Relaxed structures from a DFT study of W on Si's site at the 90° Shockley partial in Si (Fd-3m)

They can include metastable forms and reference structures, such as a clean host or a free molecule. Learned potentials proposed many of the starting structures, and made any amorphous part.

The defect in the dipole's cell (Si575W, charge -2), relaxed in r2SCAN:
576
Lattice="18.8602 -18.9094 0.0129 21.0645 18.9094 -0.0214 0 0 15.3992" pbc="T T T"
Si 19.625 -16.152 0.016
Si 21.814 -15.348 0.018
Si 15.041 -13.028 0.012
Si 21.731 -12.991 0.012
Si 17.265 -12.22 0.015
Si 23.916 -12.159 0.009
Si 10.542 -9.881 0.021
Si 17.253 -9.851 0.012
Si 23.901 -9.816 0.004
Si 19.481 -9.058 0.009
Si 19.526 -6.696 0.009
Si 8.258 -5.884 0.012
Si 15.071 -5.901 0.005
Si 21.756 -5.901 0.004
Si 28.35 -5.918 0.002
Si 28.445 -3.583 0.006
Si 15.176 -3.534 0.005
Si 21.878 -3.543 0.007
Si 3.673 -2.755 0.018
Si 17.453 -2.76 0.005
Si 17.755 -0.41 0.014
Si 1.07 0.395 0.024
Si 19.998 0.392 0
Si 33.931 2.647 -0.01
Si 20.266 2.744 0.009
Si 26.996 2.716 0.014
Si 7.334 2.793 0
Si 13.743 2.893 0.014
Si 29.302 3.414 0.024
Si 22.515 3.539 0.014
Si 36.153 3.509 -0.003
Si 15.953 3.603 0.005
Si 29.347 5.81 0.036
Si 16.013 5.939 0.002
Si 22.62 5.899 0.008
Si 31.592 6.624 0.004
Si 18.226 6.705 0
Si 24.864 6.677 0.016
Si 24.891 9.044 0.007
Si 18.246 9.051 -0.004
Si 13.843 9.84 0.01
Si 20.454 9.847 -0.004
Si 27.126 9.83 0.017
Si 13.812 12.176 0.025
Si 20.417 12.203 -0.011
Si 27.101 12.205 0.002
Si 22.626 12.995 -0.008
Si 22.529 15.354 -0.013
Si 3.337 -0.396 0.08
Si 7.626 0.43 0.071
Si 13.352 0.61 0.264
Si 31.417 -0.283 0.955
Si 11.136 0.616 1.256
Si 11.723 -3.427 1.807
Si 31.486 -3.446 1.848
Si 33.553 -0.588 1.806
Si 10.575 2.868 1.758
Si 16.291 -16.154 1.927
Si 18.497 -15.353 1.939
Si 18.409 -12.994 1.935
Si 25.023 -12.952 1.919
Si 13.883 -12.265 1.939
Si 20.618 -12.2 1.934
Si 13.888 -9.871 1.931
Si 20.596 -9.842 1.931
Si 27.193 -9.803 1.897
Si 16.129 -9.067 1.939
Si 29.412 -9.071 1.913
Si 9.427 -9.045 1.945
Si 22.805 -9.039 1.93
Si 16.171 -6.69 1.941
Si 22.844 -6.687 1.929
Si 29.412 -6.746 1.908
Si 9.434 -6.64 1.932
Si 18.42 -5.909 1.936
Si 25.06 -5.9 1.916
Si 11.688 -5.827 1.87
Si 31.556 -5.839 1.916
Si 4.83 -3.531 1.946
Si 18.533 -3.545 1.94
Si 25.166 -3.547 1.921
Si 33.746 -2.906 1.906
Si 20.788 -2.754 1.93
Si 27.387 -2.784 1.926
Si 14.064 -2.704 1.909
Si 21.051 -0.401 1.932
Si 27.632 -0.424 1.925
Si 23.316 0.394 1.899
Si 37.665 0.393 1.876
Si 16.97 2.749 1.933
Si 23.613 2.744 1.94
Si 4.067 2.765 1.932
Si 32.705 3.362 1.93
Si 19.197 3.54 1.935
Si 25.897 3.503 1.949
Si 6.22 3.613 1.903
Si 12.709 3.73 1.918
Si 32.709 5.782 1.927
Si 19.299 5.895 1.926
Si 25.981 5.876 1.942
Si 12.732 6.038 1.922
Si 14.947 6.741 1.925
Si 21.523 6.694 1.93
Si 8.341 6.781 1.856
Si 28.261 9.03 1.944
Si 14.948 9.07 1.923
Si 21.555 9.054 1.923
Si 17.152 9.842 1.919
Si 23.779 9.847 1.928
Si 17.114 12.184 1.909
Si 23.753 12.212 1.921
Si 19.303 12.989 1.912
Si 25.976 13.012 1.926
Si 19.204 15.342 1.899
Si 21.388 16.145 1.908
Si 21.049 18.503 1.908
Si 7.055 -2.704 1.956
Si 14.536 -0.375 2.01
Si 4.47 0.417 1.999
Si 16.758 0.395 1.962
Si 30.345 2.671 2.034
Si 28.244 6.633 1.967
Si 6.784 -0.337 2.106
Si 29.796 0.38 2.453
Si 11.236 -0.341 3.466
Si 9.462 3.688 3.692
Si 26.091 -9.059 3.831
Si 12.775 -9.035 3.849
Si 26.102 -6.73 3.841
Si 12.795 -6.635 3.826
Si 28.316 -6.018 3.834
Si 28.344 -3.708 3.848
Si 24.095 -2.757 3.847
Si 10.662 -2.649 3.755
Si 24.315 -0.401 3.85
Si 36.64 -0.407 3.818
Si 1.078 0.404 3.836
Si 26.54 0.362 3.827
Si 34.381 0.379 3.772
Si 33.984 2.725 3.837
Si 13.684 2.781 3.825
Si 36.207 3.538 3.837
Si 15.994 5.896 3.843
Si 9.447 6.015 3.757
Si 18.21 6.68 3.848
Si 11.641 6.78 3.842
Si 18.239 9.03 3.838
Si 11.638 9.102 3.84
Si 20.445 9.836 3.846
Si 13.84 9.873 3.825
Si 13.806 12.217 3.808
Si 20.412 12.193 3.836
Si 27.142 12.259 3.848
Si 16.017 12.95 3.842
Si 22.617 12.988 3.842
Si 22.516 15.346 3.833
Si 18.104 16.143 3.826
Si 19.629 -16.146 3.865
Si 21.817 -15.343 3.868
Si 15.062 -13.007 3.86
Si 21.726 -12.991 3.86
Si 17.284 -12.212 3.862
Si 23.92 -12.19 3.854
Si 10.545 -9.874 3.867
Si 17.263 -9.848 3.859
Si 23.892 -9.846 3.851
Si 19.488 -9.059 3.857
Si 19.529 -6.699 3.857
Si 15.059 -5.873 3.864
Si 21.754 -5.902 3.854
Si 8.321 -5.802 3.866
Si 34.812 -3.624 3.854
Si 15.137 -3.496 3.871
Si 21.867 -3.547 3.854
Si 8.309 -3.386 3.855
Si 3.651 -2.761 3.86
Si 30.476 -2.819 3.931
Si 17.434 -2.747 3.868
Si 3.317 -0.401 3.864
Si 17.73 -0.397 3.928
Si 13.437 0.423 3.903
Si 20 0.392 3.888
Si 20.271 2.745 3.863
Si 26.985 2.701 3.899
Si 7.288 2.896 3.855
Si 15.904 3.545 3.852
Si 22.518 3.54 3.861
Si 29.345 5.837 3.929
Si 22.626 5.905 3.855
Si 31.603 6.631 3.86
Si 24.87 6.692 3.858
Si 24.906 9.066 3.853
Si 27.146 9.868 3.858
Si 29.316 3.443 3.989
Si 7.694 0.605 4.124
Si 29.873 -0.616 4.605
Si 9.901 0.608 5.122
Si 27.685 -0.608 5.608
Si 10.44 2.853 5.624
Si 11.714 -3.435 5.741
Si 33.447 -0.432 5.726
Si 37.733 0.404 5.739
Si 12.655 3.585 5.75
Si 8.351 6.752 5.709
Si 14.93 9.043 5.74
Si 17.122 12.147 5.749
Si 19.219 15.341 5.748
Si 16.292 -16.151 5.794
Si 18.499 -15.356 5.795
Si 18.408 -12.997 5.792
Si 25.016 -12.942 5.793
Si 13.937 -12.208 5.789
Si 20.616 -12.207 5.789
Si 20.588 -9.851 5.786
Si 13.914 -9.832 5.774
Si 27.194 -9.823 5.751
Si 22.796 -9.058 5.778
Si 29.4 -9.058 5.778
Si 9.428 -9.047 5.793
Si 16.151 -9.049 5.784
Si 16.187 -6.681 5.78
Si 22.824 -6.711 5.781
Si 29.401 -6.734 5.779
Si 9.434 -6.645 5.788
Si 31.607 -5.993 5.785
Si 18.433 -5.905 5.783
Si 25.034 -5.941 5.771
Si 11.683 -5.833 5.766
Si 31.579 -3.67 5.799
Si 25.1 -3.606 5.781
Si 4.811 -3.544 5.779
Si 18.547 -3.546 5.784
Si 27.309 -2.898 5.768
Si 20.801 -2.751 5.785
Si 33.713 -2.8 5.759
Si 7.023 -2.705 5.771
Si 14.026 -2.698 5.82
Si 21.082 -0.401 5.805
Si 4.296 0.407 5.825
Si 23.321 0.402 5.799
Si 16.955 2.744 5.784
Si 4.064 2.773 5.783
Si 23.602 2.753 5.794
Si 19.189 3.532 5.784
Si 25.875 3.527 5.801
Si 32.857 3.512 5.801
Si 6.224 3.631 5.799
Si 12.699 5.932 5.752
Si 19.295 5.891 5.775
Si 25.969 5.896 5.792
Si 32.779 5.885 5.784
Si 14.912 6.701 5.753
Si 21.522 6.686 5.779
Si 28.221 6.681 5.818
Si 21.552 9.048 5.772
Si 28.251 9.062 5.793
Si 17.145 9.808 5.76
Si 23.776 9.839 5.777
Si 23.745 12.204 5.768
Si 19.305 12.983 5.757
Si 25.966 13.002 5.77
Si 21.404 16.146 5.761
Si 21.12 18.512 5.76
Si 6.512 -0.371 5.884
Si 16.604 0.402 5.856
Si 30.632 2.692 5.892
Si 14.276 -0.337 5.95
Si 31.269 0.386 6.144
Si 9.809 -0.372 7.309
Si 10.409 -2.68 7.596
Si 26.781 0.338 7.622
Si 34.506 0.359 7.643
Si 9.458 3.676 7.584
Si 9.437 6 7.636
Si 19.624 -16.151 7.728
Si 21.814 -15.349 7.723
Si 15.062 -13.003 7.722
Si 21.73 -12.991 7.716
Si 17.284 -12.206 7.72
Si 23.916 -12.16 7.711
Si 10.547 -9.865 7.722
Si 17.261 -9.839 7.716
Si 23.898 -9.818 7.706
Si 12.784 -9.054 7.702
Si 19.488 -9.052 7.713
Si 26.106 -9.035 7.68
Si 12.818 -6.668 7.678
Si 19.528 -6.69 7.714
Si 26.135 -6.695 7.695
Si 8.258 -5.881 7.712
Si 15.076 -5.897 7.708
Si 21.758 -5.899 7.71
Si 28.349 -5.933 7.708
Si 28.4 -3.589 7.722
Si 34.829 -3.645 7.651
Si 8.184 -3.508 7.699
Si 15.179 -3.53 7.708
Si 21.873 -3.539 7.717
Si 3.673 -2.754 7.722
Si 17.457 -2.756 7.711
Si 24.111 -2.749 7.712
Si 17.764 -0.408 7.726
Si 24.468 -0.403 7.678
Si 36.718 -0.414 7.673
Si 20.014 0.391 7.723
Si 20.266 2.743 7.713
Si 27.024 2.702 7.692
Si 34.002 2.699 7.733
Si 7.331 2.793 7.7
Si 13.74 2.892 7.712
Si 22.514 3.537 7.72
Si 36.212 3.539 7.715
Si 15.949 3.606 7.699
Si 29.354 5.841 7.723
Si 16.01 5.944 7.687
Si 22.618 5.898 7.71
Si 31.606 6.643 7.71
Si 11.641 6.744 7.673
Si 18.224 6.703 7.697
Si 24.861 6.678 7.719
Si 18.246 9.047 7.691
Si 24.889 9.047 7.707
Si 11.64 9.067 7.676
Si 13.86 9.794 7.677
Si 20.452 9.847 7.694
Si 27.121 9.842 7.716
Si 13.848 12.114 7.675
Si 20.416 12.203 7.688
Si 27.097 12.215 7.701
Si 16.03 12.928 7.664
Si 22.625 12.997 7.694
Si 22.529 15.356 7.693
Si 18.116 16.13 7.671
Si 30.618 -2.873 7.773
Si 3.336 -0.396 7.795
Si 1.067 0.395 7.757
Si 7.622 0.429 7.771
Si 29.334 3.445 7.751
Si 13.35 0.609 7.963
Si 31.179 -0.633 8.273
Si 11.134 0.615 8.954
Si 33.325 -0.634 9.396
Si 11.723 -3.425 9.507
Si 10.573 2.866 9.456
Si 18.407 -12.997 9.646
Si 25.019 -12.958 9.622
Si 13.886 -12.262 9.646
Si 20.617 -12.202 9.64
Si 13.89 -9.868 9.636
Si 20.596 -9.844 9.635
Si 27.185 -9.819 9.601
Si 16.13 -9.066 9.643
Si 29.4 -9.092 9.617
Si 9.428 -9.042 9.649
Si 22.806 -9.039 9.634
Si 29.403 -6.772 9.622
Si 16.174 -6.688 9.644
Si 22.848 -6.687 9.634
Si 9.434 -6.637 9.632
Si 31.625 -6.103 9.633
Si 18.423 -5.906 9.641
Si 25.065 -5.9 9.624
Si 11.688 -5.825 9.572
Si 31.642 -3.809 9.629
Si 4.829 -3.532 9.649
Si 18.537 -3.541 9.646
Si 25.174 -3.547 9.637
Si 33.776 -2.926 9.592
Si 14.063 -2.702 9.61
Si 20.794 -2.749 9.642
Si 21.1 -0.399 9.648
Si 23.393 0.383 9.636
Si 23.63 2.739 9.634
Si 4.066 2.762 9.636
Si 16.966 2.758 9.633
Si 19.195 3.542 9.637
Si 25.917 3.486 9.646
Si 6.218 3.609 9.605
Si 12.708 3.728 9.616
Si 32.712 5.792 9.633
Si 19.295 5.897 9.627
Si 25.987 5.866 9.634
Si 12.731 6.035 9.62
Si 14.949 6.73 9.619
Si 21.52 6.694 9.631
Si 8.336 6.768 9.558
Si 28.259 9.039 9.635
Si 14.954 9.053 9.616
Si 21.552 9.055 9.623
Si 17.153 9.835 9.613
Si 23.777 9.847 9.628
Si 17.116 12.175 9.608
Si 23.75 12.212 9.622
Si 19.303 12.985 9.614
Si 25.974 13.012 9.628
Si 19.201 15.337 9.61
Si 21.385 16.143 9.616
Si 21.035 18.498 9.648
Si 16.289 -16.163 9.663
Si 18.495 -15.356 9.654
Si 27.397 -2.776 9.66
Si 7.055 -2.705 9.657
Si 14.535 -0.373 9.71
Si 27.659 -0.424 9.66
Si 4.475 0.416 9.707
Si 16.755 0.402 9.664
Si 37.638 0.379 9.662
Si 30.367 2.672 9.74
Si 32.718 3.374 9.652
Si 28.244 6.645 9.662
Si 6.788 -0.338 9.808
Si 29.88 0.345 9.891
Si 11.235 -0.342 11.164
Si 9.463 3.682 11.392
Si 26.103 -9.044 11.533
Si 26.13 -6.708 11.546
Si 12.794 -6.636 11.528
Si 28.344 -5.969 11.547
Si 30.651 -2.96 11.541
Si 10.661 -2.649 11.455
Si 36.453 -0.442 11.535
Si 34.064 0.247 11.53
Si 13.683 2.783 11.525
Si 9.446 6.006 11.459
Si 18.207 6.683 11.549
Si 11.639 6.769 11.542
Si 18.234 9.033 11.541
Si 11.637 9.087 11.544
Si 24.907 9.06 11.548
Si 13.859 9.797 11.549
Si 20.442 9.835 11.547
Si 20.408 12.191 11.54
Si 27.143 12.253 11.548
Si 16.017 12.935 11.538
Si 22.615 12.984 11.544
Si 22.512 15.341 11.538
Si 18.088 16.134 11.534
Si 19.632 -16.148 11.574
Si 21.82 -15.341 11.572
Si 15.032 -13.044 11.57
Si 21.73 -12.988 11.563
Si 17.26 -12.233 11.567
Si 23.924 -12.184 11.556
Si 10.544 -9.879 11.568
Si 17.254 -9.863 11.563
Si 23.901 -9.836 11.554
Si 19.482 -9.066 11.56
Si 12.771 -9.038 11.552
Si 19.531 -6.703 11.559
Si 15.057 -5.873 11.566
Si 21.759 -5.9 11.558
Si 8.321 -5.804 11.566
Si 28.416 -3.64 11.574
Si 34.805 -3.639 11.567
Si 15.136 -3.495 11.571
Si 21.883 -3.543 11.559
Si 8.309 -3.388 11.555
Si 3.648 -2.765 11.564
Si 17.431 -2.743 11.569
Si 24.116 -2.746 11.562
Si 3.322 -0.406 11.571
Si 17.735 -0.393 11.625
Si 24.448 -0.403 11.589
Si 1.087 0.402 11.55
Si 13.434 0.425 11.601
Si 20.01 0.393 11.585
Si 33.906 2.641 11.576
Si 20.277 2.746 11.559
Si 27.012 2.701 11.595
Si 7.289 2.892 11.556
Si 22.528 3.538 11.557
Si 36.143 3.49 11.551
Si 15.901 3.553 11.555
Si 29.346 5.831 11.602
Si 15.99 5.905 11.551
Si 22.629 5.902 11.552
Si 31.596 6.629 11.565
Si 24.876 6.684 11.554
Si 27.148 9.861 11.559
Si 13.843 12.111 11.565
Si 26.73 0.34 11.665
Si 29.311 3.446 11.708
Si 7.701 0.602 11.824
Si 30.497 -0.664 11.927
Si 9.905 0.608 12.824
Si 10.442 2.853 13.326
Si 11.713 -3.436 13.44
Si 37.668 0.378 13.401
Si 8.35 6.748 13.408
Si 21.081 18.506 13.441
Si 16.268 -16.172 13.49
Si 18.479 -15.366 13.494
Si 18.4 -13.005 13.491
Si 25.017 -12.944 13.493
Si 13.887 -12.251 13.489
Si 20.611 -12.207 13.488
Si 13.896 -9.864 13.474
Si 20.592 -9.849 13.485
Si 27.192 -9.83 13.452
Si 9.426 -9.053 13.494
Si 16.133 -9.066 13.483
Si 29.394 -9.067 13.476
Si 22.802 -9.046 13.477
Si 9.433 -6.65 13.488
Si 16.18 -6.694 13.479
Si 22.846 -6.695 13.48
Si 29.397 -6.749 13.483
Si 31.6 -6.029 13.493
Si 18.427 -5.911 13.48
Si 25.059 -5.904 13.47
Si 11.681 -5.835 13.465
Si 31.585 -3.726 13.529
Si 18.546 -3.55 13.48
Si 25.176 -3.56 13.473
Si 4.814 -3.55 13.479
Si 20.8 -2.753 13.481
Si 27.384 -2.786 13.492
Si 33.697 -2.819 13.46
Si 7.024 -2.708 13.471
Si 14.023 -2.697 13.519
Si 32.931 -0.551 13.505
Si 28.043 -0.507 13.492
Si 21.095 -0.403 13.495
Si 4.31 0.407 13.521
Si 16.598 0.405 13.548
Si 23.342 0.397 13.485
Si 16.956 2.748 13.483
Si 4.069 2.772 13.483
Si 23.612 2.75 13.489
Si 32.687 3.4 13.501
Si 19.192 3.535 13.479
Si 25.882 3.525 13.494
Si 6.227 3.63 13.499
Si 12.656 3.584 13.452
Si 32.729 5.801 13.482
Si 12.7 5.93 13.456
Si 19.295 5.894 13.475
Si 25.974 5.891 13.489
Si 14.913 6.697 13.477
Si 21.523 6.686 13.477
Si 28.231 6.66 13.514
Si 14.931 9.037 13.484
Si 21.553 9.047 13.471
Si 28.254 9.044 13.491
Si 17.142 9.812 13.467
Si 23.779 9.834 13.475
Si 17.113 12.151 13.459
Si 23.747 12.199 13.467
Si 19.299 12.981 13.462
Si 25.968 12.995 13.47
Si 19.206 15.337 13.455
Si 21.392 16.143 13.461
Si 6.521 -0.373 13.583
Si 14.272 -0.336 13.647
Si 30.454 2.41 13.563
W 30.471 -0.003 14.185
Si 9.812 -0.373 15.011
Si 30.513 -2.484 15.22
Si 34.379 0.307 15.22
Si 10.409 -2.681 15.297
Si 36.638 -0.424 15.321
Si 26.746 0.364 15.321
Si 9.46 3.679 15.285
Si 9.438 6.003 15.336
Si 12.776 -9.063 15.399
Si 26.106 -9.028 15.376
Si 12.814 -6.675 15.375
Si 26.141 -6.688 15.389
Si 34.803 -3.644 15.358
Si 8.185 -3.51 15.398
Si 24.115 -2.746 15.393
Si 24.449 -0.401 15.384
Si 11.642 6.747 15.374
Si 11.64 9.07 15.377
Si 16.014 12.937 15.375
Si 18.093 16.13 15.372
